zincblende BeO with 33.3% Zn cation substitution, stress-free, one quasi-random Be32Zn16O48 cell / r2SCAN+rVV10 / effective coordination number of Be 3.9 / average first-shell bond length of Be 1.668 angstrom / effective coordination number of Zn 4.0 / average first-shell bond length of Zn 1.931 angstrom / effective coordination number of O 3.4 / average first-shell bond length of O 1.706 angstrom
rocksalt MgO/BeO (111) superlattice, 1 and 1 cation planes in turn, stress-free, space group R3 / r2SCAN+rVV10 (remark: not checked against measurements; the rock-salt cell is probably only metastable; the structure is a saddle, not a minimum) / effective coordination number of Be 3.2 / maximum displacement d_max of Be from its ideal site 0.44 angstrom / maximum displacement d_max of O from its ideal site 0.19 angstrom